DFT results

When a Zn atom (bonded to 4 O; 3.93 Å from the defect) at an O vacancy (charge +2; the missing O was bonded to 3 In; nearest metals In at 2.2 Å, In at 2.3 Å, In at 2.4 Å, Zn at 2.8 Å and Ga at 3.4 Å) in amorphous InGaZnO4 generated with a cooling rate of 3 K/ps is calculated with r²SCAN (remark: not checked against measurements; a learned potential made the glass; includes a lasting rearrangement of the glass; without the cell's charged background, about 0.2 eV higher per unit of positive charge; with the core hole its sign may differ), the initial-state zinc 1s core-electron binding energy minus its mean value in the film without defects is -0.17 eV and the Zn 1s BE shift (initial state only, same atom, defective minus pristine) is 0.12 eV.